6-cation-layer CeO2(111) slab (fluorite, Fm-3m) in vacuum, 1×2 cell, bare, doped with 2 Y for Ce and 1 O vacancy per 102 Å² cell, dopants in the second cation layer by LDA on r2SCAN+rVV10 geometries (remark: the same calculation in r2SCAN+rVV10 missed its lab check) => segregation energy from the film's middle (negative if favorable) -0.135 eV per Y
a free-standing (-111) film of 6 cation layers cut from monoclinic (P21/c) ZrO2, bare, doped with 2 Y for Zr and 1 O vacancy per 44 Å² cell, dopants in the second cation layer by PBEsol on r2SCAN+rVV10 geometries (remark: the same calculation in r2SCAN+rVV10 missed its lab check; includes a move of the O vacancy to the surface) => segregation energy from the film's middle (negative if favorable) -0.506 eV per Y
6-cation-layer unsupported (101) slab of anatase TiO2 (space group I41/amd), 2×1 cell, bare, doped with 2 Y for Ti and 1 O vacancy per 39 Å² cell, dopants in the outermost cation layer by LDA on r2SCAN+rVV10 geometries (remark: the same calculation in r2SCAN+rVV10 missed its lab check) => segregation energy from the film's middle (negative if favorable) -0.405 eV per Y
free-standing (111) slab of monoclinic (P21/c) HfO2 with 6 cation layers, bare, doped with 2 Y for Hf and 1 O vacancy per 49 Å² cell, dopants in the second cation layer by one-shot HSE06 on r2SCAN+rVV10 orbitals and geometries (remark: the same calculation in r2SCAN+rVV10 missed its lab check) => segregation energy from the film's middle (negative if favorable) -0.602 eV per Y